Computed values

Within DFT-PBEsol, InScZnO<sub>4</sub> (space group #160) (+1% biaxial strain parallel to (0001)) is found to have a calculated energy band gap of 1.8 eV.
Fe4Ir3Ni (space group I4/mmm) was studied in SOGGA11 (remark: not the ground state), where its magnetic moment per atom equals 1.1 μB per atom.
Within DFT-r2SCAN, CoCu<sub>3</sub>In<sub>4</sub> (space group #123) is found to have a magnetic moment per atom of 0.1 μB per atom.
Na<sub>2</sub>SnH<sub>5</sub>F (space group #107) was studied in SevenNet-0 (machine-learned potential) (remark: doubtful: it relaxed to a cell whose proportions differ from the given one's by over 8%), where its elastic stiffness coefficient c<sub>44</sub> equals 5.88 GPa, its Poisson's ratio (Hill) equals 0.324, its speed of sound (longitudinal, polycrystalline) equals 3.744 km/s, its v<sub>t</sub> (polycrystal) equals 1.911 km/s and its Debye temperature from elastic wave velocities equals 267.1 K.
MgAg2GeTe4 (space group C2) was studied in PET-OMAD-S (machine-learned potential), where its cell volume per atom equals 31 A^3/atom.
Within DFT-r2SCAN, Ti<sub>7</sub>Mo<sub>6</sub> (space group #166) (+1.5% biaxial strain parallel to (0001)) is found to have an a of 5.224 Å, a c of 27.99 Å, a theoretical density of 6.860 g/cm^3, an average distance from each atom to its closest neighbor of 2.665 Å, a shortest bond length from Ti to its first coordination sphere of 2.383 Å and a maximum first-shell bond length around titanium of 3.253 Å.
C<sub>4</sub>H<sub>9</sub>PO<sub>4</sub>Se (space group #7) was studied in HSE06+D3, where its cell volume per atom equals 11 A^3/atom.
Within optB88-vdW, BaAl<sub>2</sub>Ga<sub>2</sub>O<sub>7</sub> (space group #176) (under 3 GPa pressure) is found to have a calculated min. direct gap of 4.213 eV.
Within rVV10, AgPbOBr (space group #129) (under 2 GPa pressure) (remark: doubtful: the gap is so narrow that the bands may be crossed or inverted) is found to have a calculated min. direct gap of 0.035 eV.
Within MACE-MPA-0 (machine-learned potential), SrAg<sub>2</sub>Te<sub>2</sub> (space group #15) (remark: without LO-TO splitting) is found to have a top zone-centre optical mode of 166 1/cm.
Within MACE-MPA-0+D3(BJ) (machine-learned potential), stannite-type Cu<sub>2</sub>ZnSnS<sub>4</sub> (+1.5% axial strain in the [110] direction) is found to have a strain energy of 1.037 meV per atom and a σ<sub>uniaxial</sub> (tensile > 0) of 1.129 GPa.
Within mBEEF, Fe<sub>3</sub>Ni (space group #71) (at the lattice parameters of Fe<sub>3</sub>Pt) is found to have a DOS within ~0.2 eV of E<sub>F</sub> of 0.748 states/eV per atom, an average band velocity magnitude at E<sub>F</sub> of 3.564 10⁵ m/s, a near-E<sub>F</sub> spin polarization of -60.55 % and a largest on-site spin moment of 2.948 μ_B.
MgCd<sub>2</sub>Zn<sub>2</sub>O<sub>5</sub> (space group #9) was studied in DFT-HSE06, where its energy relative to the Imm2 ordering equals 5.113 meV per atom.
MgZn<sub>5</sub>Se<sub>2</sub>Te<sub>4</sub> (space group #156) was studied in PET-OMat-S (machine-learned potential), where its elastic stiffness coefficient c<sub>44</sub> equals 16.49 GPa, its Poisson's ratio (Hill) equals 0.304, its speed of sound (longitudinal, polycrystalline) equals 3.738 km/s, its v<sub>t</sub> (polycrystal) equals 1.985 km/s and its Debye temperature from elastic wave velocities equals 216.6 K.
Within SevenNet-0 (machine-learned potential), Li<sub>3</sub>MgV<sub>2</sub>Pd<sub>18</sub> (space group #107) is found to have a cell volume per atom of 15 A^3/atom.
MgMnFe<sub>2</sub>N (space group #123) was studied in OFR2, where its magnetic moment per atom equals 0.9 μB per atom.
Within DFT-HSE06, CaFeAs2O6 (space group R3) is found to have a reflectivity at 589 nm of 15.33 %, a refractive index at 589 nm of 2.245, an absorption index k at 589 nm of 0.277, a refractive index at 193 nm of 1.890 and an absorption index k at 193 nm of 1.022.
Within DFT-HSE06, Zn<sub>4</sub>S<sub>2</sub>SeTe (space group #156) is found to have a calculated energy band gap of 1.4 eV.
Within WC, Pb<sub>2</sub>Hg<sub>2</sub>SeTe<sub>3</sub> (space group #115) (remark: doubtful: it includes the strain energy of another functional's geometry) is found to have a formation energy of -0.1 eV/atom.
Zn3PdGa2Al3 (space group P-62m) was studied in optB88-vdW, where its cell volume per atom equals 17 A^3/atom.
Within DFT-HSE06, KNaSr<sub>2</sub>Cl<sub>6</sub> (space group #146) (+2.25% axial strain in the [11-20] direction) is found to have an average electron effective mass of 0.44 m₀.
PbCu2GeO4 (space group I222) was studied in SCAN0, where its calculated energy band gap equals 2.9 eV.
Within PET-OMAD-S (machine-learned potential), BaIn<sub>4</sub>P<sub>2</sub> (space group #12) is found to have a formation energy of -0.3 eV/atom.
Within DFT-r2SCAN, RuCo<sub>2</sub>GeSi<sub>2</sub> (space group #38) (-1% axial strain in the [001] direction) is found to have a magnetic moment per atom of 0.3 μB per atom.